With RPBE + transition-state theory with a kT/h prefactor, we obtain for the •Si≡O3 defect near the interface of SiO$_{2}$ on Si-strained Si$_{0.75}$Ge$_{0.25}$(001) (3.6 Å into the amorphous SiO2 from interface 2, total charge 0, reaction: Si• + HF → Si-F + H) (remark: one path at one site in one model; the released atom ends up bonded, not free; not checked against measurements) a log10(k$_{f}$/s⁻¹) with zero-point energy correction at 125 °C of 3.6 and a log10(k$_{f}$/s⁻¹) with zero-point energy correction at 400 °C of 7.6.
With HSE06 + transition-state theory with a kT/h prefactor, we obtain for V_O near the a-HfO$_{2}$/a-In$_{2}$O$_{3}$ interface (1.6 Å into the amorphous In2O3 from interface 2, total charge +1, reaction: H in the O vacancy → the vacancy + H on a nearby anion) (remark: one path at one site in one model; an end point may not be fully relaxed; not checked against measurements) a log10(k$_{f}$/s⁻¹) with zero-point energy correction at 125 °C of 1.0 and a log10(k$_{f}$/s⁻¹) with zero-point energy correction at 400 °C of 6.1.
With r²SCAN + transition-state theory with a kT/h prefactor, we obtain for a C DB (C3≡C•, central C on a top-layer Si site) near the SiO$_{2}$/4H-SiC interface (polar faces, model 4) (0.9 Å into the 4H-SiC from interface 1, the Si face, (0001), of 4H-SiC against SiO2, total charge 0, reaction: C• + H2 → C-H + H) (remark: one path at one site in one model; the same calculation in HSE06 missed its lab check) a log10(k$_{f}$/s⁻¹) with zero-point energy correction at 125 °C of 7.1 and a log10(k$_{f}$/s⁻¹) with zero-point energy correction at 400 °C of 9.7.
Calculations on V_O near the a-HfO$_{2}$/a-InGaZnO$_{4}$ interface (0.5 Å into the amorphous InGaZnO4 from interface 2, total charge +1, reaction: H in the O vacancy → the vacancy + H on a nearby anion) with HSE06 + transition-state theory with a kT/h prefactor (remark: one path at one site in one model; not checked against measurements) yield a log10(k$_{f}$/s⁻¹) with zero-point energy correction at 125 °C of -5.5 and a log10(k$_{f}$/s⁻¹) with zero-point energy correction at 400 °C of 2.2.